Simulation summary

Calculations on Li₈VO₆ in No. 148 ((0001) in-plane biaxial strain of +2.25%) with DFT-PBEsol (remark: doubtful: the average over energy may be far from the value at the Fermi level itself, and can even change the other way) yield a density of states within about 0.4 eV of the Fermi level of 0.242 states/eV per atom.
With revPBE+D3(BJ)+SOC, we obtain for Cu₆SeTe₅ in No. 156 (under 1.5 GPa) a density of states within about 0.4 eV of the Fermi level of 0.365 states/eV per atom.
Calculations on Mn₂Fe₅PtB₄ in No. 6 with DFT (LDA) yield a density of states within about 0.4 eV of the Fermi level of 1.022 states/eV per atom, a spin polarisation near the Fermi level of 3.87 % and a largest spin moment on one atom of 1.515 μB.
Calculations on Nb₃Al₃C₅ in No. 194 with DFT-PBEsol yield a density of states within about 0.4 eV of the Fermi level of 0.297 states/eV per atom, a shear modulus (Hill average) of 153.8 GPa, a Young's modulus (Hill average) of 378.1 GPa, an elastic constant C11 of 438.9 GPa, an elastic constant C12 of 142.6 GPa and an elastic constant C13 of 148.2 GPa.
With rSCAN, we obtain for ZrSnS₃Te in No. 156 a density of states within about 0.4 eV of the Fermi level of 0.213 states/eV per atom.
With DFT-r2SCAN, we obtain for NbSiO₄ in No. 109 (remark: doubtful: a missing or small moment may come from starting with too little spin, or none) a density of states within about 0.4 eV of the Fermi level of 0.396 states/eV per atom.
With DFT-PBEsol, we obtain for rutile VO2 in P42/mnm (spins alternating (110) planes) a density of states within about 0.4 eV of the Fermi level of 0.751 states/eV per atom, a largest spin moment on one atom of 0.021 μB and an energy relative to the ferromagnetic start of 46.72 meV per V atom.
With DFT (LDA), we obtain for TiNb₃C₂N₂ in No. 156 ((0001) in-plane biaxial strain of +1%) a density of states within about 0.4 eV of the Fermi level of 0.534 states/eV per atom.